Computed values

r2SCAN+rVV10 predicts that layered hexagonal phase of Al0.83Sc0.17N with a lutetium cation fraction of 8.33%, constrained to stay flat (σ = 0, single SQS configuration, Al36Sc8Lu4N48) (remark: not checked against measurements) has an energy above the wurtzite phase of 137.7 meV per formula unit.